Computed values

Within ωB97M-V//PBE0-D3(BJ), the gas-phase reaction Fe(CO)4(NCMe) → Fe(CO)3(NCMe) + CO (NCMe: acetonitrile) (remark: this method missed its lab check; unsure, as CCSD(T) disagrees; a ground state's spin is unsure) is found to have a Gibbs energy of reaction at 500 K and 1 bar of 2 kJ/mol and a Gibbs energy of reaction at 700 K and 1 bar of -36 kJ/mol.
Within transition-state theory with Eckart tunneling on r²SCAN-D4//ωB97X-D3(BJ), the gas-phase protolysis Ti(N(CH3)2)3Cp + HCOOH → Ti(N(CH3)2)3(HCOO) + CpH (remark: the same calculation in ωB97M-V missed its lab check on rates; part of the path wasn't followed, so the barrier may be higher) is found to have a log10 of the rate constant in cm³ molecule⁻¹ s⁻¹ (100 °C, high-pressure limit) of -21.0, a log10 of the rate constant in cm³ molecule⁻¹ s⁻¹ (200 °C, high-pressure limit) of -19.9, a log10 of the rate constant in cm³ molecule⁻¹ s⁻¹ (300 °C, high-pressure limit) of -19.0 and a log10 of the rate constant in cm³ molecule⁻¹ s⁻¹ (400 °C, high-pressure limit) of -18.4.
H transfer from adsorbed SiH2Cl2 to the surface, leaving adsorbed SiHCl2, on Si-terminated C54-TiSi2(111) already bearing 10.3 CH3 per square nanometer (1.36 nm² cell) was studied in r²SCAN+rVV10//rev-vdW-DF2 (remark: the same calculation in rev-vdW-DF2 missed its lab check on clean surfaces' barriers; the surface itself rearranges; the layer rearranges into a lower form than its reference; an adsorbed state may be short-lived; the layer has a lower arrangement that the search missed; counts from the reactant's rearranged layer; may include a further rebuilding of the surface; the barrier may be too low, as DFT didn't follow the whole path), where its activation barrier from the adsorbed reactant equals 1.94 eV.
The Sc–H complex (Sc_Hf–H_i) in baddeleyite-type HfO2 (charge -1, spin 1/2, about C1 symmetry, nucleus: H with 1 O at 0.99 Å, 1 Hf at 2.35 Å and 1 Sc at 2.38 Å, part of the defect, 2.35 Å from the atom with the most spin) was studied in HSE06 (remark: this charge is never the stable one), where its principal ¹H hyperfine value (smallest in size) equals 11.4 MHz, its principal ¹H hyperfine value (middle in size) equals -18.8 MHz and its principal ¹H hyperfine value (largest in size) equals -28.6 MHz.
a 5-atom Zn cluster on H-terminated Ru(0001), H in fcc sites at full monolayer coverage (unreacted with the surface) was studied in PBEsol (remark: the same calculation in r2SCAN+rVV10 missed its lab check; a larger cell may hold a lower, longer shape), where its energy of the heaped or upright form less the flat-lying form equals 0.40 eV.
Within r²SCAN, a Zn atom (neighbours O at 1.91, 1.94, 1.98 and 2.02 Å; nearest metal Zn at 2.94 Å; 4.19 Å from the defect) at an O vacancy (charge +1; the missing O was bonded to 2 Ga and 2 Zn; nearest metals Zn at 1.8 Å, Zn at 1.8 Å, Ga at 2.1 Å, Ga at 2.4 Å and Ga at 3.5 Å) in amorphous ternary oxide containing gallium and zinc in a mole ratio of 2 to 1 (remark: a learned potential made the glass; this form is never the stable one in HSE06) is found to have a net s spin on the atom (in its PAW sphere) of 0.006 electrons, a net p spin on the atom (in its PAW sphere) of 0.004 electrons and a net d spin on the atom (in its PAW sphere) of 0.001 electrons.
Within harmonic transition-state theory on RPBE//rev-vdW-DF2, Al(CH3O)* dissociation to Al* + CH3O* on the Al-terminated (110) surface of Al3Ta is found to have a log10 of the forward rate constant in s⁻¹ (200 °C) of 11.6, a log10 of the forward rate constant in s⁻¹ (300 °C) of 11.8, a log10 of the forward rate constant in s⁻¹ (400 °C) of 12.0 and a log10 of the backward rate constant in s⁻¹ (300 °C, per site at unit coverages) of 8.3.
Within harmonic transition-state theory on RPBE//rev-vdW-DF2, surface decomposition of SiF3I* to SiF3* + I* on the Si termination of Mo5Si3(110) is found to have a log10 of the backward rate constant in s⁻¹ (300 °C, per site at unit coverages) of -3.6 and a log10 of the reaction probability per collision from the gas (300 °C) of -10.7.